DFT results

Ga4InPN3Sb in Cm was studied in PET-OMat-S (machine-learned potential) (remark: doubtful: the cell and its end members may not have kept one structure), where its mixing energy relative to InGa4P4Sb and InGa4N4Sb in the Imm2 structure equals 91.18 meV/atom.